With DFT-PBE, we obtain for low quartz (SiO₂) (+1% biaxial strain in the (0001) plane) a strain energy of 0.363 meV atom⁻¹ and a mean in-plane normal stress in the tension-positive convention of 0.793 GPa.